Ba1 H6 Te1 in C2, No. 5
functional: GGA-PBEsol
remark: without LO-TO splitting
top optical phonon: 1670 cm⁻¹

Ca1 Co2 Mg1 Si2 in P-3m1, No. 164
functional: PET-OMat-S (machine-learned potential)
remark: without LO-TO splitting
top optical phonon: 386 cm⁻¹

C1 S14 in R-3m, No. 166, at 1 GPa
functional: HSE06+D3
remark: without LO-TO splitting
top optical phonon: 1566 cm⁻¹

S2 Ta1, isolated sheet
functional: CHGNet 0.3.0 (machine-learned potential)
remark: without LO-TO splitting
top optical phonon: 303 cm⁻¹

Y3Ni4Sn4 in Immm
functional: MACE-MPA-0 (machine-learned potential)
remark: without LO-TO splitting
top optical phonon: 202 cm⁻¹

C10H16N4O4 in P21/c, No. 14, at 1 GPa
functional: PET-OMat-S+D3(BJ) (machine-learned potential)
remark: without LO-TO splitting
top optical phonon: 3135 cm⁻¹

As2 In5 N2 P1 in R3m, No. 160
functional: PET-MAD-S 1.6 (machine-learned potential)
remark: without LO-TO splitting
top optical phonon: 535 cm⁻¹

Bi2 Br1 Cl1 O2, isolated sheet, in-plane strain: +2%, biaxial
functional: LDA
remark: without LO-TO splitting
top optical phonon: 523 cm⁻¹

Al3 Pt2 in P-3m1, No. 164, uniaxially strained by +2.4% along [0001]
functional: PET-OMat-S (machine-learned potential)
remark: without LO-TO splitting
top optical phonon: 323 cm⁻¹

SrGe5Te6 in C2/m
functional: PET-OMat-S (machine-learned potential)
remark: without LO-TO splitting
top optical phonon: 156 cm⁻¹

Ir2 Ni1 Si2 in P-3m1, No. 164
functional: PET-OMat-S (machine-learned potential)
remark: without LO-TO splitting
top optical phonon: 377 cm⁻¹

Al1 Fe6 Ga1 in P4/mmm, No. 123
functional: SevenNet-0 (machine-learned potential)
remark: without LO-TO splitting
top optical phonon: 323 cm⁻¹

Ag2AuGa4 in C2/m
functional: r²SCAN
remark: without LO-TO splitting
top optical phonon: 207 cm⁻¹

C17 Fe5 O16 Pd1 in P-1, No. 2
functional: PET-OMat-S+D3(BJ) (machine-learned potential)
remark: without LO-TO splitting
top optical phonon: 2093 cm⁻¹

Cr2 W5 in C2/m, No. 12
functional: MACE-MPA-0 (machine-learned potential)
remark: without LO-TO splitting
top optical phonon: 283 cm⁻¹

AgCuS in Cmcm, -1% biaxial strain in the (001) plane
functional: r²SCAN
remark: without LO-TO splitting
top optical phonon: 303 cm⁻¹

C12H4I4O2S4 in P-1, No. 2, at 4.5 GPa
functional: PET-MAD-S 1.6+D3(BJ) (machine-learned potential)
remark: without LO-TO splitting
top optical phonon: 3243 cm⁻¹

Al4 Ga1 Sb5 in I-4m2, No. 119
functional: GGA-PBEsol
remark: without LO-TO splitting
top optical phonon: 335 cm⁻¹

Fe1 Ga2 Pt1 in P4/mmm, No. 123
functional: SevenNet-0 (machine-learned potential)
remark: without LO-TO splitting
top optical phonon: 194 cm⁻¹

C20H8S2 in P21/c, at 3 GPa
functional: rVV10
remark: without LO-TO splitting
top optical phonon: 3170 cm⁻¹

Al2 As2 In1 Sb1 in Cm, No. 8
functional: PET-OMAD-S (machine-learned potential)
remark: without LO-TO splitting
top optical phonon: 343 cm⁻¹

B2 Ca1 Pt6 in P6/mmm, No. 191
functional: HSE06
remark: without LO-TO splitting
top optical phonon: 648 cm⁻¹

O6 Pb2 Ti1 W1 in C2/m, No. 12
functional: PET-OMat-S (machine-learned potential)
remark: without LO-TO splitting
top optical phonon: 722 cm⁻¹

O5 Ti1 W1 in C2/c, No. 15
functional: SevenNet-0 (machine-learned potential)
remark: without LO-TO splitting
top optical phonon: 971 cm⁻¹